DFT results

rupture of the Si–N linkage of Si(NH2)(OH)2-NH2, a molecular model of silicon nitride, by F⁻ together with NH4⁺ in aqueous medium, 3 additional explicit water molecules, 1 M preassociated etchant, associative pathway by PBE0-D3(BJ)/SMD//B3LYP-D4 (remark: this method missed its lab check; ωB97M-V's Si-N barriers are far below those from measured etch rates) → largest free energy barrier at 25 °C measured from the reactants or any preceding minimum 40.3 kJ mol⁻¹, log10 of the Eyring rate constant per bond (s⁻¹) at 25 °C and 1 M preassociated etchant 5.7
the aqueous cleavage of the V-O bond of VO(OH)2-OVO(OH)2 (a cluster model of V2O5) by F⁻, 3 further explicit waters, etchant at 1 mol/L, an alternative to the lowest path found, a path on which the metal first binds the new group by r2SCAN-D4/SMD//B3LYP-D4 (remark: this method missed its lab check; a structure keeps a stray imaginary mode; the metal has fewer neighbors than in many solids, so may react far more easily than its film; the metal may hold too few waters; ωB97M-V's barriers on metals are below measured ones; forms with a further bridge, which can be much lower, were left out) → largest free energy barrier at 25 °C measured from the reactants or any preceding minimum 46.9 kJ mol⁻¹
low-k OSG Si-C hydrolysis (aqueous, ethylenediamine-assisted, cluster model Si(OSiH3)(OH)2-CH3), extra explicit waters: 3, etchant: 1 M, mechanism: associative by LC-ωPBE-D3(BJ)/SMD//B3LYP-D4 (remark: this method missed its lab check) → largest free energy barrier at 25 °C measured from the reactants or any preceding minimum 154.6 kJ mol⁻¹, lg(k/s⁻¹) per bond from Eyring theory at 25 °C and c(etchant) = 1 mol/L -14.3
splitting of the Si–Si bond of the SiGe model cluster SiF3-Si(SiH3)2GeH3 in water with HF2⁻ as the etching species, extra explicit waters: 3, etchant: 1 M, mechanism: associative by ωB97M-V/SMD//B3LYP-D4 (remark: this method missed its lab check) → largest free energy barrier at 25 °C measured from the reactants or any preceding minimum 28.0 kJ mol⁻¹, lg(k/s⁻¹) per bond from Eyring theory at 25 °C and c(etchant) = 1 mol/L 7.9